* hafnium disilicide (Cmcm, No. 63), suspended (010)-oriented film, 0.97 nm in thickness,, 6 atomic layers, both faces Si-terminated and cut 2.10 Å above the next Hf layer: PBEsol + non-self-consistent spin-orbit coupling on rescaled r²SCAN geometries density of states at the Fermi level 0.707 states/(eV atom)
* copper dialuminide (I4/mcm, No. 140), random distribution of Ge on the Al sublattice, 11.9 per 100 lattice sites, or 18% of the Al sites: GGA-PBEsol density of states at the Fermi level 0.29 states/(eV atom)
* AlMo3 (Pm-3n, No. 223), suspended (110)-oriented film, 0.61 nm in thickness,, 7 atomic layers, both faces Mo-terminated and cut 0.87 Å above the next Al layer: r²SCAN (remark: magnetic here, unlike the bulk, perhaps spuriously; functionals differ widely on its moments) density of states at the Fermi level 0.556 states/(eV atom)
* CoSi (P213), free-standing 0.76 nm thick (111) film, 12 atomic layers, unlike faces with the top one Co-terminated and cut 0.71 Å above the next Si layer, with 3 H atoms/nm² adsorbed in an ordered layer on the top face: PBEsol on rescaled r²SCAN geometries (remark: functionals differ widely on its moments) density of states at the Fermi level (per atom of the conductor) 0.660 states/(eV atom)
* tantalum(III) nitride (Fm-3m, No. 225), freestanding NW (wire axis ∥ [111], D = 0.65 nm), 24 atoms per repeat, as Ta12N12: r²SCAN (remark: partly reconstructed from the ideal cut; magnetic here, unlike the bulk, perhaps spuriously; functionals differ widely on its moments; another spin state competes) density of states at the Fermi level (broadened, with the Fermi level inside its gap) 0.0051 states/(eV atom)
* Al3Ru2 (I4/mmm, No. 139), disorder due to antisite defects, long-range order parameter 0.90, where 1 is ordered and 0 random, begun with parallel moments: r²SCAN on PBEsol geometries (remark: this functional tends to overestimate metals' moments; relaxed without spin) density of states at the Fermi level 0.29 states/(eV atom), energy above the perfect crystal 0.088 eV/atom
* elemental ruthenium (P63/mmc, No. 194), random distribution of Mg on the Ru sublattice, 6.2 per 100 lattice sites: r²SCAN on PBEsol geometries density of states at the Fermi level 0.79 states/(eV atom)
* molybdenum (Im-3m, No. 229), random distribution of As on the Mo sublattice, 3.0 per 100 lattice sites: LDA on PBEsol geometries density of states at the Fermi level 0.59 states/(eV atom)
* Ir (Fm-3m), randomly placed F atoms on Ir sites, 2.9 per 100 lattice sites: GGA-PBEsol (remark: many defects may have changed form on relaxing; not fully relaxed) density of states at the Fermi level 0.90 states/(eV atom)
* trimolybdenum silicide (Pm-3n, No. 223), freestanding NW (wire axis ∥ [110], D = 0.43 nm), 7 atoms per repeat, as Mo5Si2: PBEsol + non-self-consistent spin-orbit coupling on rescaled r²SCAN geometries (remark: functionals differ widely on its moments) density of states at the Fermi level (broadened, with the Fermi level inside its gap) 0.0002 states/(eV atom)
* wolfram (Im-3m, No. 229), random distribution of Pd on the W sublattice, 12.0 per 100 lattice sites: GGA-PBEsol density of states at the Fermi level 0.64 states/(eV atom)
* MoP (P-6m2), free-standing 3.02 nm thick (0001) film, 19 atomic layers, both faces Mo-terminated, with 5.5 N atoms/nm² adsorbed in an ordered layer on the top face: RPBE on rescaled r²SCAN geometries density of states at the Fermi level (per atom of the conductor) 0.521 states/(eV atom)
* trinickel aluminide (Pm-3m, No. 221), randomly located oxygen interstitial defects (O_i), 12.0 per 100 lattice sites, begun with parallel moments: GGA-PBEsol (remark: any ferromagnetism of this host is weak, and may not be real) density of states at the Fermi level 0.96 states/(eV atom)
* platinum dialuminide (Fm-3m, No. 225), suspended (110)-oriented film, 0.63 nm in thickness,, 3 atomic layers: r²SCAN density of states at the Fermi level 0.535 states/(eV atom)
* AlOs (Pm-3m, No. 221), suspended (100)-oriented film, 3.15 nm in thickness,, 21 atomic layers, both faces Al-terminated: r²SCAN density of states at the Fermi level 0.568 states/(eV atom)
* tantalum monophosphide (I41md, No. 109), suspended (001)-oriented film, 0.57 nm in thickness,, 4 atomic layers, unlike faces with the top one Ta-terminated, with 9 H atoms/nm² adsorbed in an ordered layer on the top face: PBEsol on rescaled r²SCAN geometries (remark: the relaxation wasn't fully converged; functionals differ widely on its moments) density of states at the Fermi level (per atom of the conductor) 0.852 states/(eV atom)